DFT results

Calculations on a Zn atom (bonded to 4 O at 1.84 to 2.03 Å) in amorphous InGaZnO4 of low density (5.53 g/cm³) (defect-free, quenched sample 7) with r²SCAN (remark: such values missed their lab check; a learned potential made the glass) yield a ⁶⁷Zn quadrupolar coupling constant C_Q of -30.4 MHz and a η (EFG) of 0.82.